Simulation summary

| formula | space group | theory | result |
|---|---|---|---|
| AcBe2CsF8 | R-3 | r2SCAN | energy above hull 74 meV/atom; cohesive energy 5.32 eV/atom; density 4.39 g/cm³; formation energy with spin-orbit coupling -3.746 eV/atom |
| Al4CoY2Si2 | I4/mmm | r2SCAN | permittivity at 633 nm (ε1) 7.6; permittivity at 633 nm (ε2) 18 |
| NH4FePO4·H2O | Pc | r²SCAN+U+rVV10 shifted to the HSE06 gap | refractive index at long wavelengths 1.63; electronic permittivity 2.67; refractive index at 589 nm 1.65; birefringence at long wavelengths 0.035; birefringence at 589 nm 0.036; Abbe number 60 |
| Rh2NdP2 | P4/nmm | r2SCAN | electrons per atom (filled shells, Nd 5d) 2.3; band centre from the Fermi level (filled shells, Nd 5d) -2.98 eV; electrons per atom (filled shells, Rh 4d) 8.3; band centre from the Fermi level (filled shells, Rh 4d) -3.41 eV; electrons per atom (filled shells, P 3p) 3.5; band centre from the Fermi level (filled shells, P 3p) -4.64 eV |
| V12NiSn3 | Pmmm | r2SCAN | volume 15 Å³/atom |
| AlCr2V3 | P4/mmm | r2SCAN | volume 13 Å³/atom |
| NiIrGe | Pnma | r2SCAN | calculated band gap 0.0 eV |
| TiTa5Ru6 | Immm | r2SCAN | formation energy -0.5 eV/atom |